Simulation summary

Crystal & System & Functional & Remark & Result \\
\hline
reaction [Zr(OH)$_{4}$(H$_{2}$O)$_{2}$] + H$_{2}$PO$_{2}$⁻ + H⁺ ⇌ [Zr(H$_{2}$PO$_{2}$)(OH)$_{3}$(H$_{2}$O)$_{2}$] + H$_{2}$O in aqueous solution & ligand, in any protonation state: hypophosphite & PBE0-D3(BJ)/SMD//B3LYP-D4 with no outer waters and a literature proton hydration energy & not checked against measurements, and ωB97M-V/SMD's mean absolute error on binding constants is 8.1 log units & log10 of the equilibrium constant at 25 °C 14.8 \\
exchange reaction HF + [VF$_{5}$(OH)]⁻ ⇌ H$_{2}$O + [VF$_{6}$]⁻ in aq. solution & - & LC-ωPBE-D3(BJ)/SMD//B3LYP-D4 with no outer waters & not checked against measurements, and ωB97M-V/SMD's mean absolute error on binding constants is 8.1 log units & log10 of the equilibrium constant at 25 °C 4.7 \\
the aqueous equilibrium [Sb(OH)3] + NH2OH ⇌ [Sb(NH2OH)(OH)3] & ligand, in any protonation state: hydroxylamine & PBE0-D3(BJ)/SMD//B3LYP-D4 with no outer waters & not checked against measurements, and ωB97M-V/SMD's mean absolute error on binding constants is 8.1 log units & log10 of the equilibrium constant at 25 °C -2.0 \\
aqueous conversion of [TaO(OH)$_{3}$(H$_{2}$O)$_{2}$] and C$_{3}$H$_{7}$NO$_{3}$ into [Ta(C$_{3}$H$_{6}$NO$_{3}$)(OH)$_{4}$] with elimination of 2 H$_{2}$O & ligand, in any protonation state: L-serinate & ωB97M-V/SMD//B3LYP-D4 with 12 explicit outer waters & not checked against measurements, and ωB97M-V/SMD's mean absolute error on binding constants is 1.8 log units & log10 of the equilibrium constant at 25 °C 1.5; standard Gibbs energy of reaction at 25 °C -8.6 kJ/mol \\
the aqueous equilibrium [MoOF5]⁻ + HF ⇌ [MoF6(OH)]⁻ & - & r2SCAN-D4/SMD//B3LYP-D4 with no outer waters & not checked against measurements, and ωB97M-V/SMD's mean absolute error on binding constants is 8.1 log units & log10 of the equilibrium constant at 25 °C -14.7 \\
reaction [Ti(OH)$_{4}$(H$_{2}$O)$_{2}$] + NO$_{3}$⁻ + H⁺ ⇌ [TiO(NO$_{3}$)(OH)(H$_{2}$O)$_{3}$] + H$_{2}$O in aqueous solution & ligand, in any protonation state: nitrate & ωB97M-V/SMD//B3LYP-D4 with 12 explicit outer waters & not checked against measurements, and ωB97M-V/SMD's mean absolute error on binding constants is 1.8 log units & log10 of the equilibrium constant at 25 °C 4.3; standard Gibbs energy of reaction at 25 °C -24.7 kJ/mol \\
the aqueous equilibrium [VO2(H2O)4]⁺ + C3H4O4 ⇌ [VO2(C3H4O4)(H2O)3]⁺ + H2O & ligand, in any protonation state: malonate & LC-ωPBE-D3(BJ)/SMD//B3LYP-D4 with no outer waters & not checked against measurements, and ωB97M-V/SMD's mean absolute error on binding constants is 8.1 log units & log10 of the equilibrium constant at 25 °C -0.9 \\
formation of [MoO$_{2}$(C$_{2}$H$_{3}$O$_{2}$)(C$_{2}$H$_{4}$O$_{2}$)(OH)(H$_{2}$O)] and H$_{2}$O from [MoO$_{2}$(C$_{2}$H$_{3}$O$_{2}$)(OH)(H$_{2}$O)$_{2}$] and C$_{2}$H$_{4}$O$_{2}$ in aqueous solution & ligand, in any protonation state: acetate & ωB97M-V/SMD//B3LYP-D4 with no outer waters & not checked against measurements, and ωB97M-V/SMD's mean absolute error on binding constants is 8.1 log units & log10 of the equilibrium constant at 25 °C -1.1; standard Gibbs energy of reaction at 25 °C 6.5 kJ/mol \\
[WO$_{4}$]²⁻ + H$_{2}$O$_{2}$ ⇌ [WO$_{3}$(O$_{2}$)]²⁻ + H$_{2}$O in water & ligand, in any protonation state: peroxide & ωB97M-V/SMD//B3LYP-D4 with no outer waters & not checked against measurements, and ωB97M-V/SMD's mean absolute error on binding constants is 8.1 log units & log10 of the equilibrium constant at 25 °C 2.8; standard Gibbs energy of reaction at 25 °C -16.2 kJ/mol \\
reaction [Hf(OH)$_{4}$(H$_{2}$O)$_{2}$] + CH$_{3}$O$_{3}$S⁻ + H⁺ ⇌ [Hf(CH$_{3}$O$_{3}$S)(OH)$_{3}$(H$_{2}$O)$_{2}$] + H$_{2}$O in aqueous solution & ligand, in any protonation state: methanesulfonate & r2SCAN-D4/SMD//B3LYP-D4 with 12 explicit outer waters & not checked against measurements, and ωB97M-V/SMD's mean absolute error on binding constants is 1.8 log units & log10 of the equilibrium constant at 25 °C 3.4 \\
addition of neutral HF to [TeO(OH)$_{2}$(H$_{2}$O)] yielding [TeF(OH)$_{3}$(H$_{2}$O)] in aqueous medium & - & r2SCAN-D4/SMD//B3LYP-D4 with no outer waters & not checked against measurements, and ωB97M-V/SMD's mean absolute error on binding constants is 8.1 log units & log10 of the equilibrium constant at 25 °C 7.3 \\
exchange reaction HF + [B(OH)$_{4}$]⁻ ⇌ H$_{2}$O + [BF(OH)$_{3}$]⁻ in aq. solution & - & PBE0-D3(BJ)/SMD//B3LYP-D4 with no outer waters & not checked against measurements, and ωB97M-V/SMD's mean absolute error on binding constants is 8.1 log units & log10 of the equilibrium constant at 25 °C 10.1 \\
reaction [WO$_{4}$]²⁻ + C$_{6}$H$_{6}$O$_{2}$ ⇌ [WO$_{3}$(C$_{6}$H$_{4}$O$_{2}$)(H$_{2}$O)]²⁻ in aqueous solution & ligand, in any protonation state: catecholate & r2SCAN-D4/SMD//B3LYP-D4 with 12 explicit outer waters & not checked against measurements, and ωB97M-V/SMD's mean absolute error on binding constants is 1.8 log units & log10 of the equilibrium constant at 25 °C 4.8 \\
the aqueous equilibrium [SiO2F2]²⁻ + HF + H2O ⇌ [SiF3(OH)3]²⁻ & - & PBE0-D3(BJ)/SMD//B3LYP-D4 with 12 explicit outer waters & not checked against measurements, and ωB97M-V/SMD's mean absolute error on binding constants is 1.8 log units & log10 of the equilibrium constant at 25 °C -0.2 \\
the aqueous equilibrium [GeF3(OH)2]⁻ + HF ⇌ [GeF4(OH)(H2O)]⁻ & - & LC-ωPBE-D3(BJ)/SMD//B3LYP-D4 with no outer waters & not checked against measurements, and ωB97M-V/SMD's mean absolute error on binding constants is 8.1 log units & log10 of the equilibrium constant at 25 °C 2.9 \\
addition of neutral HF to [MoO$_{2}$(OH)$_{2}$(H$_{2}$O)] yielding [MoO$_{2}$F(OH)(H$_{2}$O)$_{2}$] in aqueous medium & - & DLPNO-CCSD(T)/CBS//B3LYP-D4 plus ωB97M-V/SMD solvation with no outer waters & not checked against measurements, and ωB97M-V/SMD's mean absolute error on binding constants is 8.1 log units & log10 of the equilibrium constant at 25 °C 5.7 \\
aqueous equilibrium [MoO3(H2SiO4)]²⁻ + H4SiO4 + H2O ⇌ [MoO3(H3SiO4)2(H2O)]²⁻ & ligand, in any protonation state: silicate & PBE0-D3(BJ)/SMD//B3LYP-D4 with 12 explicit outer waters & not checked against measurements, and ωB97M-V/SMD's mean absolute error on binding constants is 1.8 log units & log10 of the equilibrium constant at 25 °C -3.5 \\
reaction [Hf(OH)$_{4}$(H$_{2}$O)$_{2}$] + H$_{2}$NSO$_{3}$⁻ + H⁺ ⇌ [Hf(H$_{2}$NSO$_{3}$)(OH)$_{3}$(H$_{2}$O)$_{2}$] + H$_{2}$O in aqueous solution & ligand, in any protonation state: sulfamate & ωB97M-V/SMD//B3LYP-D4 with 12 explicit outer waters & not checked against measurements, and ωB97M-V/SMD's mean absolute error on binding constants is 1.8 log units & log10 of the equilibrium constant at 25 °C 4.3; standard Gibbs energy of reaction at 25 °C -24.8 kJ/mol \\
exchange reaction C$_{2}$H$_{4}$O$_{2}$ + [Ge(OH)$_{5}$]⁻ ⇌ H$_{2}$O + [Ge(C$_{2}$H$_{3}$O$_{2}$)(OH)$_{4}$]⁻ in aq. solution & ligand, in any protonation state: acetate & PBE0-D3(BJ)/SMD//B3LYP-D4 with 12 explicit outer waters & not checked against measurements, and ωB97M-V/SMD's mean absolute error on binding constants is 1.8 log units & log10 of the equilibrium constant at 25 °C 3.8 \\
reaction [Hf(OH)$_{4}$(H$_{2}$O)$_{2}$] + H$_{2}$PO$_{2}$⁻ + H⁺ ⇌ [Hf(H$_{2}$PO$_{2}$)(OH)$_{3}$(H$_{2}$O)$_{2}$] + H$_{2}$O in aqueous solution & ligand, in any protonation state: hypophosphite & ωB97M-V/SMD//B3LYP-D4 with 12 explicit outer waters plus a DLPNO-CCSD(T) correction found without them & not checked against measurements, and ωB97M-V/SMD's mean absolute error on binding constants is 1.8 log units & log10 of the equilibrium constant at 25 °C 8.5 \\
the aqueous equilibrium [TaO(OH)3(H2O)2] + C3H7NO2 ⇌ [Ta(C3H7NO2)(OH)5] + H2O & ligand, in any protonation state: β-alaninate & ωB97M-V/SMD//B3LYP-D4 with no outer waters & not checked against measurements, and ωB97M-V/SMD's mean absolute error on binding constants is 8.1 log units & log10 of the equilibrium constant at 25 °C 4.8; standard Gibbs energy of reaction at 25 °C -27.3 kJ/mol \\
exchange reaction H$_{2}$O$_{2}$ + [MoO$_{3}$(OH)]⁻ ⇌ H$_{2}$O + [MoO$_{2}$(O$_{2}$)(OH)]⁻ in aq. solution & ligand, in any protonation state: peroxide & ωB97M-V/SMD//B3LYP-D4 with 12 explicit outer waters & not checked against measurements, and ωB97M-V/SMD's mean absolute error on binding constants is 1.8 log units & log10 of the equilibrium constant at 25 °C 3.0; standard Gibbs energy of reaction at 25 °C -17.1 kJ/mol \\
reaction [WO(O$_{2}$)$_{2}$(OH)$_{2}$]²⁻ + H$_{2}$O$_{2}$ ⇌ [WO(O$_{2}$)$_{3}$]²⁻ + 2 H$_{2}$O in aqueous solution & ligand, in any protonation state: peroxide & ωB97M-V/SMD//B3LYP-D4 with no outer waters & not checked against measurements, and ωB97M-V/SMD's mean absolute error on binding constants is 8.1 log units & log10 of the equilibrium constant at 25 °C 5.0; standard Gibbs energy of reaction at 25 °C -28.6 kJ/mol \\
the aqueous equilibrium [Ge(OH)5]⁻ + C4H6O6 ⇌ [Ge(C4H4O6)(OH)3(H2O)]⁻ + H2O & ligand, in any protonation state: L-tartrate & r2SCAN-D4/SMD//B3LYP-D4 with no outer waters & not checked against measurements, and ωB97M-V/SMD's mean absolute error on binding constants is 8.1 log units & log10 of the equilibrium constant at 25 °C 9.6 \\